Formula; Space group; System; Functional; Result
Rh4ZnGe2; P4/mmm; neutral Rh monovacancy, 28-atom supercell; HSEsol; density of states within about 0.4 eV of the Fermi level 0.266 states/eV per atom
Pd2NiPt3Si4; Amm2; -; GGA-PBEsol; bulk modulus 208 GPa
CaZn; P63/mmc; -; GGA-PBEsol; density of states within about 0.4 eV of the Fermi level 0.727 states/eV per atom
Co7Ga; Fm-3m; -; GGA-PBEsol; "density of states within about 0.4 eV of the Fermi level 1.398 states/eV per atom; spin polarisation near the Fermi level -54.59 %; largest spin moment on one atom 1.507 μB"